| crystal | symmetry | system | method | remark | top zone-centre optical mode [cm^-1] |
|---|---|---|---|---|---|
| tetragonal HfZrZnIn | I4/mmm, No. 139 | 15 GPa | GGA-PBEsol | without LO-TO splitting | 244 |